Formula; Symmetry; System; Theory; Remark; Surface energy [J/m2]
tetragonal Al1 Mn2; I4/mmm, No. 139; (1 0 2) face; r2SCAN; -; 1.6
tetragonal ordered AlAs₀.₅P₀.₅; I4̄2d, No. 122; (1 0 3) face; r²SCAN+rVV10; -; 1.3
double perovskite Ba₂YSbO₆; -; (3 1 1) face; r2SCAN; may be polar; 1.5
monoclinic Pt1 V5; C2/m, No. 12; (1 0 1) face; r2SCAN; -; 2.8
KReO4; I41/a; (114) surface; r2SCAN; -; 0.2
Ta5NiRu6; Immm; (121) surface, no spin; r2SCAN; -; 2.7
orthorhombic Nb1 Si1; Cmcm, No. 63; (1 1 2) face; r2SCAN; -; 1.8
monoclinic Hg1 Mg2 Te3; Cc, No. 9; (1 3 3̄) face; r2SCAN; -; 0.3
orthorhombic Ni2 Sc3 Zn3; Cmcm, No. 63; (1 1 4) face, spin-unpolarized; r2SCAN; -; 1.4
chalcopyrite ZnGeSb₂; -; (1 1 2) face; r²SCAN+rVV10; may be polar; 0.7
Sc3MgCo8; R3m; (10-17) surface; r2SCAN; -; 2.1
rhombohedral O6 Rh1 Sc3; R3̄, No. 148; (213̄4) face; r2SCAN; -; 1.5